Computed values

According to harmonic transition-state theory on optB88-vdW//rev-vdW-DF2, the reaction Al(iPr-amd)* → Al* + iPr-amd* on Al/Cu-terminated η2-CuAl(001) (axes b < c < a) (iPr-amd: N,N'-diisopropylacetamidinate) (remark: the same calculation in rev-vdW-DF2 missed its lab check on barriers) has a log10 of the rate constant of the forward reaction in s⁻¹ at 200 °C of 6.2, a log10 of the rate constant of the forward reaction in s⁻¹ at 300 °C of 7.3, a log10 of the rate constant of the forward reaction in s⁻¹ at 400 °C of 8.1 and a log10 k$_{b}$ (s⁻¹ per site, unit coverages) at 300 °C of 3.2.

At the harmonic transition-state theory on RPBE//rev-vdW-DF2 level, the reaction Rh(acac)(cod)* → Rh(cyclo[CCH2CH2CHCHCH2CH2CH])(acac)* + H* on Rh(211) precovered with 4.5 Si per nm² (1.78 nm² cell, acac: acetylacetonate, cod: 1,5-cyclooctadiene) (remark: may be too fast, as any rise to the separated fragments isn't counted) shows a log10 of the rate constant of the forward reaction in s⁻¹ at 200 °C of 3.0, a log10 of the rate constant of the forward reaction in s⁻¹ at 300 °C of 4.8, a log10 of the rate constant of the forward reaction in s⁻¹ at 400 °C of 6.1 and a log10 of the fraction of gas-phase collisions with the surface that lead to reaction at 300 °C of -13.8.